Calculated properties

Formula; Space group; Theory; Heat of formation [eV atom⁻¹]
rubidium cobalt plutonium sulfide RbCoPuS3; Cmcm; r²SCAN; -1.49
Mg3GaAl intermetallic; Immm; r²SCAN; -0.03
calcium lanthanum telluride Ca6LaTe8; Fm-3m; r²SCAN+rVV10; -1.77
cesium copper bromide Cs2CuBr3; C2/c; r²SCAN+rVV10; -1.48
nickel cobalt palladium telluride NiCo2PdTe6; R3; r²SCAN; -0.15
C4CsKN4Ni; C2/c; r²SCAN; -0.21
ScCu4In intermetallic; F-43m; r²SCAN; -0.30
Cs2GaO10P3; P21/c; r²SCAN; -2.42
V4CN; C2/m; r²SCAN; -0.81
strontium gadolinium iron carbide SrGdFe4C4; P4/mmm; r²SCAN; 0.00
CoPt3; Pmmm; r²SCAN; -0.08
DyPtSn intermetallic; P-62m; r²SCAN; -1.20
Hf2Fe2In intermetallic; Cmmm; r²SCAN; -0.12
uranium bismuth antimonide UBiSb; P4/nmm; r²SCAN+rVV10; -0.41
Ni6RhGa intermetallic; C2/m; r²SCAN; -0.11
Ac2TlIn intermetallic; Fm-3m; r²SCAN; -0.51